First-principles data

a-Ga-Zn-O (cation ratio Ga:Zn = 1:2), Zn atom (bonded to 4 O; 3.37 Å from the defect) at an O vacancy (charge 0; the missing O was bonded to 4 Zn; nearest metals Zn at 1.4 Å, Zn at 1.4 Å, Zn at 1.7 Å, Zn at 3.1 Å and Zn at 3.4 Å)
functional: LAK on r2SCAN geometries
remark: such values missed their lab check; a learned potential made the glass
⁶⁷Zn quadrupolar coupling constant C_Q: 22.3 MHz